Calculated properties

Crystal, Symmetry, Case, Method, Remark, Electron affinity [eV], lab value
3C-SiC, F-43m, "(110) surface, 15.4 Å film, hydrogen-capped", rSCAN, -, 3.25, -
(0001) ilmenite-type ZnTiO3 surface, R-3, 13.8 Å film, DFT-PBEsol, -, 3.31, -
ScGaN2, P3m1, "(11-20) surface, 5.1 Å film", DFT-PBEsol, -, 2.97, -
rhombohedral Bi2Te3, R-3m, "sheet, 2 layers", r²SCAN+D4, -, 4.40, Bi2Te3 (R-3m): electron affinity = 5.2 eV
GeC5, P3m1, "(11-20) surface, 5.5 Å film", DFT (LDA), -, 4.99, -
MoSeTe, P63mc, "sheet, 2 layers", DFT (LDA), doubtful, 5.05, -
AlGa7Te4Se4, -, two-dimensional crystal, PBE0@PBE, doubtful, 3.14, -
(11-20) RbYS2 surface, R-3m, 4.1 Å film, LAK, -, 2.08, -